Computed values

r2SCAN+rVV10 gives BiPtCe (F-43m) a modulus of the Ce atomic spin moment with SO coupling of 0.90 μ_B.
r2SCAN+rVV10 predicts that Np2BaCs2S7 (I4/mmm) has a modulus of the Np atomic spin moment with SO coupling of 2.07 μ_B.
r2SCAN gives Ta2TiSe4 (C2/m) a modulus of the Ti atomic spin moment with SO coupling of 1.04 μ_B and a total spin moment (SOC included) of 1.39 μB per formula unit.
r2SCAN+rVV10 predicts that VNp2Tl3Se6 (C2/m) has a modulus of the Np atomic spin moment with SO coupling of 3.32 μ_B, a modulus of the V atomic spin moment with SO coupling of 2.43 μ_B and a total spin moment (SOC included) of 9.73 μB per formula unit.
r2SCAN predicts that PuAu2Zn (R-3m) has a modulus of the Pu atomic spin moment with SO coupling of 4.69 μ_B and a total spin moment (SOC included) of 0.00 μB per formula unit.
r2SCAN predicts that SnPuCuS3 (P2_1/m) has a modulus of the Pu atomic spin moment with SO coupling of 4.56 μ_B and a total spin moment (SOC included) of 4.85 μB per formula unit.
r2SCAN predicts that Pt2Rh (P-3m1) has a modulus of the Rh atomic spin moment with SO coupling of 0.88 μ_B and a modulus of the Pt atomic spin moment with SO coupling of 0.20 μ_B.
r2SCAN+U gives KPb2MoF8 (P2/m) a modulus of the Mo atomic spin moment with SO coupling of 1.77 μ_B.
r2SCAN+U predicts that Co3Cu3Te2O16 (P1) has a modulus of the Co atomic spin moment with SO coupling of 0.11 μ_B.
r2SCAN+rVV10 predicts that UYNaS4 (Imma) has a modulus of the U atomic spin moment with SO coupling of 1.81 μ_B.
r2SCAN+U+rVV10 predicts that Li3Tl3VCl8 (R-3m) has a modulus of the V atomic spin moment with SO coupling of 2.52 μ_B and a total spin moment (SOC included) of 3.00 μB per formula unit.
r2SCAN predicts that PuRb2O4 (I4/mmm) has a modulus of the Pu atomic spin moment with SO coupling of 1.71 μ_B.